Calculated properties

At the r2SCAN meta-GGA level, Ba3HfO9Ti2 [Cm, monoclinic] shows a static permittivity that screens a point charge of 120.4.
According to DFT (PBEsol), AcAl11GeN2O17 [Cmc21, orthorhombic] has a static permittivity that screens a point charge of 12.2.
At the r2SCAN meta-GGA level, LiInW2O8 [C2/c] shows a static permittivity that screens a point charge of 14.6.
At the r²SCAN+rVV10 level, silver sulphide [Cmcm, orthorhombic] shows a static permittivity that screens a point charge of 16.8.